Hf3Ta3Si4 (Amm2); PET-OMat-S (machine-learned potential); ΔEf -0.7 eV atom⁻¹